Computed values

At the RPBE//rev-vdW-DF2 level, COOH adsorbed on Ir(111) precovered with 2.9 PF3 per nm² (1.03 nm² cell) (remark: the same calculation in rev-vdW-DF2 missed its lab check on clean surfaces) shows a formation energy relative to H2O(g), CH4(g) and H2(g) of 1.87 eV and an adsorption energy penalty vs. the clean surface (positive = weaker binding) of -0.02 eV.
At the optB88-vdW//rev-vdW-DF2 level, additional C adatom on Mo(321) already carrying 9.0 C atoms/nm² (surface cell area 1.11 nm²) (remark: the same calculation in rev-vdW-DF2 missed its lab check on clean surfaces; the surface itself rearranges; the search may have missed a lower arrangement of the layer; may include a further rebuilding of the surface) shows a formation energy relative to CH4(g) and H2(g) of 0.90 eV and an adsorption energy penalty vs. the clean surface (positive = weaker binding) of -0.13 eV.
At the optB88-vdW//rev-vdW-DF2 level, SiH3 adsorbed on Ru/Si-terminated CsCl-type RuSi(110) precovered with 3.1 PF3 per nm² (surface cell area 0.97 nm²) (remark: the same calculation in rev-vdW-DF2 missed its lab check on clean surfaces) shows a formation energy relative to SiH4(g) and H2(g) of -1.09 eV and an adsorption energy penalty vs. the clean surface (positive = weaker binding) of 0.12 eV.
According to r²SCAN, an interstitial O defect in the near-interface region of a SiO2/4H-SiC(11-20) stack (1.0 Å from interface 2 on the a-SiO2 side, q = +2: 2 Si neighbours, q = -2: 2 Si neighbours, EF = E_VBM(4H-SiC), O2 molecule as reference) (remark: one site in one model; not checked against measurements) has a formation energy, charge state 0 of -0.90 eV.